Calculated properties

| formula | space group | system | method | remark | result |
|---|---|---|---|---|---|
| surface obtained from bare rutile SnO₂(110) by removing 3.1 O per nm² and incorporating 2 F for every O lost | - | surface area of 1.29 nm² per cell | HSE06//r²SCAN+rVV10 | sensitive to the slab's thickness | vacuum potential energy step change from the unmodified surface, relative to the deep-slab potential 1.15 eV |
| a-CaMgSi₂O₆ | - | reaction Ca-O + NH3 → Ca-NH2 + H-O of one molecule with one Ca-O bond, minimum from a search over such bonds | r²SCAN on r²SCAN+rVV10 geometries | barely checked against measurements; a learned potential made the glass; probably about 0.2 eV too low, to judge by coupled cluster on molecules; the search is unsure in glasses with a metal; the attacked bond doesn't fully break | TS energy (relative to the isolated molecule and bare glass) 0.89 eV |
| ZnO | - | As interstitial (Asᵢ), net charge +3 per defect, number density 1 x 10^20/cm^3, scattering by free charge carriers excluded | r²SCAN + T-matrix and Boltzmann transport | this method missed its lab check on dopants that give free carriers; the defect's scattering is probably a little low; the longest shear waves are probably too slow; its structure depends on the supercell's size | avg. phonon-defect relaxation rate 1/τ_def (f = 0.5 THz) 0.18 ns⁻¹; avg. phonon-defect relaxation rate 1/τ_def (f = 1 THz) 4.6 ns⁻¹ |
| WS2 | - | recoiling W atom, 2H polytype, bonded to 6 S, 150-atom cell at 0 K, at r2SCAN+rVV10's lattice, kicked about 3° off the line of one of its bonds, away from that neighbour, 42° from pointing at a bonded neighbour, 47° from the c axis, on a line that passes 1.3 Å from the S atom 3.8 Å ahead, one trajectory after a recoil of 20.6 eV | r²SCAN molecular dynamics | - | PE at 93.05 fs, referenced to the perfect lattice 14.45 eV; PE at 142.19 fs, referenced to the perfect lattice 14.38 eV; PE at 209.08 fs, referenced to the perfect lattice 15.74 eV; PE at 316.09 fs, referenced to the perfect lattice 14.90 eV; PE at 470.03 fs, referenced to the perfect lattice 14.45 eV; PE at 708.54 fs, referenced to the perfect lattice 12.65 eV |
| H₃PO₄-assisted hydrolysis of the Si–N bond in the silicon nitride cluster model SiF₃-NHSiH₃ in aqueous solution | - | explicit solvation by 3 further H2O, 1 mol dm⁻³ etchant, by an associative mechanism | ωB97M-V/C-PCM//B3LYP-D4 | this method missed its lab check | Gibbs free energy of the first intermediate (adduct) relative to the separated reactants at 25 °C 2.9 kJ mol⁻¹ |
| aqueous cleavage of the Si-C bond of Si(OH)2-CH2 in the ring Si(OH)2CH2(SiH2CH2) (a cluster model of SiC or SiCO) by acid hydrolysis with H3O⁺ | - | reactants plus 3 explicit H2O, etchant conc. 1 M, direct non-adduct route | ωB97M-V/SMD//B3LYP-D4 | this method missed its lab check; probably too high, as the hydronium must stay beside the bond | largest free energy barrier at 25 °C measured from the reactants or any preceding minimum 115.4 kJ mol⁻¹; log10 k (Eyring, per bond, k in s⁻¹, 25 °C, 1 M etchant) -7.4; log k2 (Eyring, per bond, k2 in M⁻¹ s⁻¹, 25 °C, infinite dilution) -7.4 |
| reaction Ru(CH3)Cp(CO)2* → Ru(cyclo[CCHCHCHCH])(CH3)(CO)2* + H* on Ru(0001) precovered with 7.5 NH per nm² | - | in-plane cell area 1.59 nm² | optB88-vdW//rev-vdW-DF2 | the same calculation in rev-vdW-DF2 missed its lab check on clean surfaces' barriers; the layer has a lower arrangement that the search missed | activation barrier relative to the adsorbed reactant 0.49 eV; saddle-point energy with respect to the gaseous reactant -1.52 eV; ΔETS relative to the clean surface (gas-phase reference for both) 0.81 eV |
| β-ZrF₄ (100) facet | - | ligand transfer F* + SiCl(CH3)3 → Cl* + SiF(CH3)3, which hands Cl to a top Zr atom (originally bonded to 6 F), surface area of 1.54 nm² per cell | RPBE//r²SCAN+rVV10 | r2SCAN+rVV10 missed its lab check on barriers; a lower path may exist; a more strongly bound state lies off this path | overall barrier including desorption (largest rise from any state to a later one) 1.18 eV |
| OH-terminated amorphous InGaZnO₄ (6.9 OH nm⁻²) | - | band of the Al-O stretch of OH bonded to Al and In (one mode per cell) at the reacting site before the step O-AlCl2* + H2O → O-AlCl(OH)* + HCl (earlier: AlCl3 monomer binds at O-H and loses Cl as HCl), in-plane cell area of 1.2 nm² | PBEsol | one small patch, and a learned potential made the glass | average interatomic distance in the bonds that stretch 1.790 Å |
| an O vacancy near the interface of SiO2 on Si0.5Ge0.5(001) strained to Si | - | 5.7 Å into the amorphous SiO2 from interface 1, total charge 0, reaction: Si-Si + a free H atom → Si• + H-Si, or a bridge of H | r²SCAN + transition-state theory with a kT/h prefactor | one path at one site in one model; not checked against measurements | log10(k_rev/s⁻¹) with zero-point energy correction at 125 °C -6.2; log10(k_rev/s⁻¹) with zero-point energy correction at 400 °C 1.8 |
| V_O+H complex in a-InSnO with In:Sn = 9:1 | - | 8 electron-trapping sites sampled, Fermi level at the CBM | HISS | a learned potential made the glass; not checked against measurements | fraction of sites for which q = +1 is the stable charge state 100 % |
| diffusion of tin in bulk molybdenum | - | - | PBEsol | the same calculation in r2SCAN missed its lab check | Q = E_f + Em (E_f = 0 if no defect must form) 3.99 eV |
| CoSi2 | Fm-3m | Y migration by the vacancy mechanism, on Co's site, paired with a vacancy of Co | r2SCAN | not checked against measurements; activation energies built on it missed their lab check | 3D migration barrier 2.91 eV; energy of the highest solute–vacancy exchange transition state above the lowest-energy solute–vacancy pair 2.91 eV |
| additional molybdenum atom in the amorphous Al₃O₃N matrix | - | +3 charge state, Fermi level at the middle of the gap, averaged over supercells using the most stable site in each | r²SCAN+rVV10 on r²SCAN geometries | not checked against measurements; a learned potential made the glass; the glass settled further in some cells | E_sol (ref. bulk Mo) 4.17 eV; solution energy (atomic Mo reference) -1.82 eV |
| Pt₂Si | I4/mmm, #139 | freestanding [001]-oriented nanowire, 0.63 nm in diameter,, 12-atom Pt₈Si₄ repeat unit, axial transport at 300 K | PBEsol + non-self-consistent spin-orbit coupling on rescaled r²SCAN geometries | not checked against measurements | ballistic quantum conductance at ΔEF = -0.2 eV 1.63 G₀; ballistic quantum conductance at ΔEF = -0.1 eV 2.18 G₀; ballistic quantum conductance at ΔEF = +0.1 eV 2.38 G₀; ballistic quantum conductance at ΔEF = +0.2 eV 2.73 G₀ |
| atomic fluorine adsorbed on the aluminum-terminated (100) surface of NiAl | - | 3 F adatoms per cell (4.5 nm⁻²), the most weakly bound one in its preferred site while the rest remain adsorbed | rev-vdW-DF2 | metastable, as a structure with another adatom moved lies lower | z(F) − z(top atoms of clean surface) 1.37 Å; F–Al nearest-neighbour distance 1.89 Å; minimum separation between this F and the remaining F adatoms 3.20 Å; partial charge on F from Bader analysis -0.95 e |
| amorphous ternary oxide containing indium and zinc in a mole ratio of 1 to 5 | - | O atom (bonded to 4 Zn; 2.89 Å from the defect) at an O vacancy (charge +2; the missing O was bonded to 4 Zn; nearest metals Zn at 1.9 Å, Zn at 1.9 Å, Zn at 2.1 Å, Zn at 2.3 Å and Zn at 3.4 Å) | r2SCAN | not checked against measurements; a learned potential made the glass; includes a lasting rearrangement of the glass; without the cell's charged background, about 0.2 eV higher per unit of positive charge; with the core hole its sign may differ | O 1s binding energy shift in the initial-state approximation, relative to the O mean in the pristine film 0.31 eV; initial-state contribution to the O 1s binding energy shift, referenced to the same atom with no defect present 0.34 eV |
| the reaction SiF2CH3* → CH3* + SiF2* on Ni/Si-terminated NiSi(010) (axes b < a < c) | - | - | harmonic transition-state theory on optB88-vdW//rev-vdW-DF2 | the same calculation in rev-vdW-DF2 missed its lab check on barriers | log10 k_fwd (s⁻¹) at 200 °C 2.0; log10 k_fwd (s⁻¹) at 300 °C 3.8; log10 k_fwd (s⁻¹) at 400 °C 5.0; log₁₀(k_−1/s⁻¹), reverse step, per site with θ = 1 for each reacting adsorbate, T = 300 °C 1.6 |
| β-Ga2O3 | C2/m | Be on Ga's site next to Mg on Ga's site, in its lowest form at each charge | HSE06 | the pair may not be bound; not checked against measurements | formation energy relative to the unstrained crystal at -1.5% hydrostatic volume strain, charge -2, Fermi energy at the valence band edge -59 meV; formation energy relative to the unstrained crystal at +1.5% hydrostatic volume strain, charge -2, Fermi energy at the valence band edge 43 meV; change in defect formation energy at -2% biaxial strain in the (001) plane for charge state -2, with the Fermi level at the VBM -114 meV; change in defect formation energy at +2% biaxial strain in the (001) plane for charge state -2, with the Fermi level at the VBM -134 meV; change in defect formation energy at -1% strain under uniaxial stress along [100], charge state -2, Fermi level at the VBM 6 meV; change in defect formation energy at +1% strain under uniaxial stress along [100], charge state -2, Fermi level at the VBM -14 meV |
| h-BN | - | vacancy–Be defect pair (V_N–Be_B), at the measured lattice, charge +1, spin 1/2, about Cs symmetry, nucleus: N with 3 B at 1.38 to 1.48 Å, 1.38 Å from the atom with the most spin, mean of 2 alike, the higher in isotropic coupling's size of 2 such | r²SCAN on HSE06 geometries | this charge is never the stable one | spin density integrated over the atom's Voronoi cell 0.028 electrons |
| hafnon (HfSiO₄) | - | Y–P defect pair (Y_Hf–P_Si), charge -2, C1 symmetry, atom: the defect's P, with 3 O and 1 Si as neighbours | PBEsol at r²SCAN's lattice | - | Einstein frequency along the stiffest axis (all other atoms fixed) 719 cm-1 |
| Ge₄Se₃S | P-1, #2 | Ir at the Ge position (Ir_Ge), ordered alloy, host site 2i (neighbors: 1 × S, 2 × Se, ⟨d⟩ = 2.53 Å) | r²SCAN+rVV10 | - | nearest-neighbour distance dNN of Ir (neighbour: Ge), charge -2 2.41 Å; Ir displacement from the ideal lattice site, charge state -2 0.88 Å; nearest-neighbour distance dNN of Ir (neighbour: Ge), charge -3 2.38 Å; Ir displacement from the ideal lattice site, charge state -3 0.87 Å |
| amorphous ternary oxide containing indium and zinc in a mole ratio of 5 to 1 | - | O atom (neighbours In at 2.10 Å (which has 5 O), In at 2.11 Å (5 O), In at 2.14 Å (5 O); 1.68 Å from the defect) at an O vacancy (charge +2; the missing O was bonded to 3 In and 1 Zn; nearest metals In at 2.2 Å, In at 2.3 Å, Zn at 2.7 Å, In at 2.7 Å and In at 3.4 Å) | r²SCAN ΔSCF | not checked against measurements; a learned potential made the glass; without the cell's charged background, about 0.2 eV higher per unit of positive charge | O 1s core-level binding energy shift relative to the O average in the defect-free film 0.20 eV |
| TiSi₂ | Cmcm, #63 | Bi diffusion via vacancies, on the Si site, paired with a V_Si, axes a < c < b, rich limits from the pure elements or spontaneous vacancy formation, competing phases ignored | PBEsol on r²SCAN geometries | the same calculation in r2SCAN missed its lab check; diffusion in real samples may be far faster | activation energy of diffusion with equilibrium vacancies, Ti-rich 0.31 eV; activation energy of diffusion with equilibrium vacancies, Si-rich 1.32 eV |
| a-SiO₂ with 1.4 free OH/nm² | - | one impact of a neutral 5 eV F atom, incidence along the surface normal, lateral distance 0.34 Å to the O atom 0.6 Å below the top and 1.46 Å to the Si atom 1.2 Å below the top, slab temperature 0 K, at peak projectile force | r²SCAN molecular dynamics | one trajectory, not a mean; a learned potential made the glass | instantaneous force on the projectile 13.2 eV/Å; projectile–nearest O distance 1.47 Å; signed depth of the projectile from the uppermost host atom (positive downward) -0.65 Å |
| one Ne atom on free-standing monolayer 1H-MoS2 with one Mo vacancy | - | in-pore energy minimum | r²SCAN+rVV10 | - | pore dilation (average lateral displacement of the closest sheet atoms away from the guest species) 0.19 Å |
| initially bare Si(111), with adatoms and rest atoms (2×2), after adsorbing 3.9 HF per nm² | - | 1.53 nm² cell | r²SCAN+rVV10 | a rebuilt layer, which a real surface needn't reach | mean atoms-in-molecules (AIM) charge by Bader partitioning for added F with Si coordination number 1 -0.87 e; mean bonded F-Si interatomic distance, added F attached to 1 Si 1.598 Å |
| bare bixbyite In₂O₃(111) | - | band of the antisymmetric In-O stretch of O bonded to Hf and three In (mixed with the In-O stretch of O bonded to Hf and two In; one mode per cell) at the reacting site after the step HfCl4 → HfCl3* + Cl*, in-plane cell area of 1.8 nm² | r²SCAN+rVV10 | not checked against measurements; the product may have lower forms; less sure, as it couples to atoms that were held | absolute IR intensity A per cell (E-field perpendicular to the surface) 9.5 km/mol |
| clean aluminum (111) surface | - | ordered monolayer of the phosphonic acid C11H23O3P (R-PO(OH)2 → RPO3H* + ½ H2, R = undec-10-enyl), 4.15 × 10¹⁴ molecules/cm², 2 per cell | BEEF-vdW on rev-vdW-DF2 geometries | not checked against measurements | Φ_bare 4.27 eV |
| zinc-blende SiGe | - | Zn at the Si position (Zn_Si), an ordered alloy, charge -1, spin 1/2, about Cs symmetry, nucleus: Ge with 3 Si at 2.38 to 2.41 Å and 1 Zn at 2.39 Å, 3.93 Å from the atom with the most spin, mean of 2 alike | r²SCAN on HSE06 geometries | probably depends on the cell's size | spin density integrated over the atom's Voronoi cell 0.026 electrons |
| bond cleavage in HCOOH* to yield HCOO* and H* on Rh(211) with an acetylacetonate adlayer of 1.7 ligands nm⁻² | - | 1.78 nm² cell, acac: acetylacetonate | optB88-vdW//rev-vdW-DF2 | not checked against measurements | reaction energy with each species adsorbed separately -0.88 eV |
| Ar segregated to the coincidence interface between Mo(110) and body-centered cubic Ta(110) | - | one solute per 0.63 nm² of interface, lattice-matched at 9:8 surface cells with a 19.5° twist, mismatch strain of 1.1% and 1.1% taken up by Ta | r2SCAN | not checked against measurements; an idealized interface, with no sites tried inside the Ta; an atom of the conductor has entered the other material | ΔE_seg for the most stable segregation site, bulk Mo substitutional reference (negative = attractive) -1.36 eV |